With PBEsol on HSE06 geometries, we obtain for Li on Al's site next to Mg on Al's site in wurtzite AlN (P63mc) (charge 0, spin 3/2, about Cs symmetry, nucleus: Al with 4 N at 1.87 to 1.89 Å, 5.0 Å from the atom with the most spin, mean of 2 alike) a ²⁷Al nuclear quadrupole coupling constant (NQCC) of 2.85 MHz and an atomic spin population (Voronoi partitioning) of 0.001 electrons.